First-principles data

r²SCAN gives a (211)-oriented intermetallic Ir₂NbAl surface (space group Fm-3m) (remark: perhaps lowered by a distortion) a surface formation energy of 1.39 J m⁻².

r²SCAN gives the (31-1) surface of AgHgGaS₃ (silver mercury gallium sulfide) (space group Cm) a surface formation energy of 0.32 J m⁻².

r2SCAN, against HSE06's band edges predicts that an iron interstitial defect in γ-YDS (space group P2₁/c) has a donor energy level below the bottom of the conduction band of 1.71 eV, an acceptor ionisation energy (EA − EV) of 5.67 eV and a depth ΔE of the deepest defect level from the closer of Ec and Ev of 2.94 eV.

r²SCAN gives C15 Laves phase CeIr₂ a formation energy from the elements of -0.82 eV/atom.